When RbScO₂ [P6₃/mmc] is calculated with r²SCAN, the hole effective mass mh* in the (001) plane is 3.1 mₑ and the c-axis hole effective mass is 3.2 mₑ. When Cs₇Ca₄(N₃)₁₅ [P1̄] is calculated with r²SCAN, the effective mass of holes in the [111] direction is 7.0 mₑ and the effective mass of holes in a direction inclined at 8° to [011̄] is 47 mₑ.